Calculated properties

| crystal | symmetry | case | method | remark | work function Φ [eV] |
|---|---|---|---|---|---|
| Ti₃Te | - | (111) film, ~7 Å thick, outermost Ti replaced by Hf | WC | - | 4.1 |
| orthorhombic Pd₆Ag₅Bi(010) slab | No. 65 | film thickness 12.5 Å | GGA-PBEsol | - | 4.8 |
| orthorhombic CaLaNiCu(110) slab | No. 38 | film thickness 4.3 Å | optPBE-vdW | - | 2.9 |
| ScZrSe | P4/nmm | (101) surface, 10.4 Å film | TM | - | 3.6 |
| cubic MgScRhPt(110) slab | No. 216 | film thickness 4.5 Å | HSE | doubtful | 4.0 |
| orthorhombic Ta₅NbMo₆(001) slab | No. 71 | film thickness 6.8 Å | GGA-PBEsol | - | 4.7 |
| tetragonal Hf₄CuP(101) slab | No. 124 | film thickness 6.0 Å | r²SCAN | - | 3.6 |
| SrScP | P4/nmm | (100) surface, 10.4 Å film | HSE03 | - | 3.1 |
| Co2Hf3Si4 | C2/m | (110) surface, 14.2 Å film | HSE | - | 3.7 |
| trigonal Co₂NiCu(112̄0) slab | No. 156 | film thickness 6.2 Å | r²SCAN | - | 4.5 |
| tetragonal MgHfBi(100) slab | No. 129 | film thickness 4.3 Å | HSE | - | 3.8 |
| tetragonal NbRhAl₂(110) slab | No. 123 | film thickness 10.4 Å | GGA-PBEsol | - | 4.5 |
| monoclinic Ru₃Co₂Ni₂(010) slab | No. 8 | film thickness 3.9 Å | HISS | doubtful: the run may have ended in a false, metastable or unconverged electronic or spin state | 4.2 |
| trigonal ScPd₂In₂(0001) slab | No. 164 | film thickness 5.5 Å | WC | - | 4.3 |
| rhombohedral Hf₃VTe₈ | No. 166 | sheet, 1-layer slab | r²SCAN+D3(BJ) | doubtful | 5.2 |
| orthorhombic ZrGe₃(001) slab | No. 63 | film thickness 11.5 Å | HSE | - | 4.3 |
| trigonal PdAuCuSn₂(112̄0) slab | No. 156 | film thickness 4.4 Å | AM05 | - | 4.0 |
| tetragonal PdCd(110) slab | No. 123 | film thickness 10.6 Å | mBEEF | - | 4.2 |
| PdCuSn | I4/mmm | (001) surface, 6.8 Å film | HSE | doubtful | 4.6 |
| tetragonal EuC₂(100) slab | No. 139 | film thickness 5.7 Å | r²SCAN+SOC | - | 3.2 |
| Sc2Se | Pnma | (100) surface, 3.6 Å film | r²SCAN+D3(BJ)-ATM | - | 3.5 |
| Au4Cu4In | I4/m | (100) surface, 12.1 Å film | GGA-PBEsol | - | 4.9 |
| FePt₂Au | - | (11-20) film, ~8 Å thick, outermost Au replaced by Ag | GGA-PBEsol | - | 4.8 |
| tetragonal AgAl₃(100) slab | No. 129 | film thickness 8.6 Å | GGA-PBEsol | - | 4.1 |